Within r2SCAN, sodium hexahydroaluminate (Na$_{3}$AlH$_{6}$) (space group Fm$\bar{3}$m) is found to have an aluminum 3p occupation number per atom of 2.2, a DOS-weighted average of E − E$_{VBM}$ over occupied Al 3p states of -3.06 eV, a hydrogen 1s occupation number per atom of 1.4 and a DOS-weighted average of E − E$_{VBM}$ over occupied H 1s states of -2.27 eV. Within r2SCAN, Pd5AgZn6 (space group Cmmm) is found to have a palladium 4d occupation number per atom of 9.6, an E$_{F}$-referenced center of mass of the occupied Pd 4d partial DOS of -3.39 eV, a silver 4d occupation number per atom of 9.8, an E$_{F}$-referenced center of mass of the occupied Ag 4d partial DOS of -5.63 eV, a zinc 3d occupation number per atom of 10 and an E$_{F}$-referenced center of mass of the occupied Zn 3d partial DOS of -7.63 eV. Y3Co2Ga3 (space group Cmcm) was studied in r2SCAN, where its yttrium 4d occupation number per atom equals 2.1, its E$_{F}$-referenced center of mass of the occupied Y 4d partial DOS equals -2.01 eV, its cobalt 3d occupation number per atom equals 7.8, its E$_{F}$-referenced center of mass of the occupied Co 3d partial DOS equals -2.02 eV, its gallium 4s occupation number per atom equals 1.2 and its E$_{F}$-referenced center of mass of the occupied Ga 4s partial DOS equals -6.58 eV. Ga$_{6}$Cr$_{4}$Se$_{15}$ (space group Cm) was studied in r2SCAN, where its gallium 4s occupation number per atom equals 1.0, its DOS-weighted average of E − E$_{VBM}$ over occupied Ga 4s states equals -7.70 eV, its gallium 4p occupation number per atom equals 1.7, its chromium 3d occupation number per atom equals 4.7, its DOS-weighted average of E − E$_{VBM}$ over occupied Cr 3d states equals -2.28 eV and its selenium 4p occupation number per atom equals 4.5.